First-principles data

compound  system  functional  remark  result
the gas-phase oxidative addition PtCl2(CO) + GeH4 → PtH(GeH3)Cl2(CO)  -  ωB97X-D3(BJ)  a species has a lower, rearranged form; the bond is only partly broken in the product  charge on the platinum centre in the product by Hirshfeld partitioning 0.33 e
sublimation Ga2(CH2SiMe3)4(OiPr)2(s) → Ga2(CH2SiMe3)4(OiPr)2(g) (CH2SiMe3 has SMILES C[Si](C)(C)[CH2-])  hypothetical molecular crystal isostructural with its indium counterpart, space group P-1, 2 formula units per primitive cell  rev-vdW-DF2  this method missed its lab check on differences between like compounds; this functional's sublimation energies depend on the pseudopotentials  magnitude of the static lattice energy (vibrations neglected) 161.9 kJ mol⁻¹; enthalpy of sublimation at 298 K, estimated as the static sublimation energy minus 2RT 157.0 kJ mol⁻¹; negative of the intermolecular lattice energy 166.8 kJ mol⁻¹; intramolecular energy change on going from the crystal conformation to the relaxed gas-phase conformation -4.9 kJ mol⁻¹